Sc₂TiS₄ (Cmmm, no. 65) / r²SCAN (remark: doubtful: a missing or small moment may come from starting with too little spin, or none) / resistivity ρ at 300 K 54 μΩ·cm